monoclinic hafnia (space group P21/c), point defect La(Hf), charge 0, spin 1/2, about C1 symmetry, nucleus: Hf with 7 O at 2.03 to 2.22 Å, 3.12 Å from the atom with the most spin by r2SCAN on HSE06 geometries (remark: the isotropic part lacks core polarization) -> Hf-177 isotropic HFCC -7.63 MHz, ¹⁷⁷Hf anisotropic hyperfine parameter b (A∥ = a + 2b) -0.33 MHz